formula & case & method & remark & result \\
\hline
near-interfacial V_O defect containing 2 added H atoms, a-Al$_2$O$_3$ on a-InGa$_3$Zn$_2$O$_8$ & depth in a-Al$_2$O$_3$ = 5.2 Å, relative to interface 1 & HISS & one site in one model; not checked against measurements & binding energy of 2 H relative to free atoms (positive = bound), in charge state +1 before and after 3.78 eV; binding energy of 2 H relative to free atoms (positive = bound), in charge state 0 before and after 5.47 eV \\
near-interfacial V_O defect containing 2 added H atoms, a-SiO$_2$ on a-InGaZnO$_4$ & depth in a-InGaZnO$_4$ = 6.4 Å, relative to interface 1 & HISS & one site in one model; a nearby site is lower; a lower state of another sort isn't counted; a lower structure may be missing; the passivant doesn't stay bonded at the defect; not checked against measurements & binding energy of 2 H relative to free atoms (positive = bound), in charge state +2 before and after 5.65 eV \\